First-principles data

| formula | space group | method | formation energy [eV/atom] |
|---|---|---|---|
| orthorhombic AlBr₂STl | P2₁2₁2₁, orthorhombic | r2SCAN+rVV10 | -1.14 |